formula, functional, interfacial energy [J/m2]
ScSi on a GaAs (110) substrate, r²SCAN, -0.38
Nb3Au on a diamond (110) substrate, r²SCAN, 3.19
PdBi2 on InAlAs2(001), r²SCAN, 0.75
PtPb4 on an AlGaAs2 (001) substrate, r²SCAN, 0.68
Gd5Si3 on an α-Ga2O3 (0001) substrate, r²SCAN, -4.57
Sc on a CdSe (0001) substrate, r²SCAN, -2.23
Ti3Pt5 on an InAlAs2 (110) substrate, r²SCAN, 0.80
CaSi on a CdTe (001) substrate, r²SCAN, -0.74
Mo on a Ge (001) substrate, r²SCAN, 1.32
CuTe on an AlN (0001) substrate, r²SCAN, 1.85
Rh2Sn on a 3C-SiC (110) substrate, r²SCAN, 1.20
VSb2 on CdZnTe2(110), r²SCAN, 0.53
"NiSi on a Si (111) substrate, with Be segregation", r²SCAN, 1.19
"ScSi on a Si (110) substrate, with Ba segregation", r²SCAN, 0.86
Nb3Ge on a c-BN (001) substrate, r²SCAN, 3.14
Rh2Si on a CdTe (110) substrate, r²SCAN, 1.10
Ti3Cu4 on an InP (001) substrate, r²SCAN, -0.83
NbNi3 on an AlGaN2 (10-10) substrate, r²SCAN, 1.62
TiRh3 on 6H-SiC(0001), r²SCAN, 0.34
VNi2Ga on ZnS(001), r²SCAN, 0.40
"Y3Si5 on a Si (001) substrate, with Ag segregation", r²SCAN, 1.01
TiRe on AlN(10-10), r²SCAN, 2.00
AuCu3 on a 4H-SiC (000-1) substrate, r²SCAN, 1.66
HfB2 on an AlN (000-1) substrate, r²SCAN, 2.53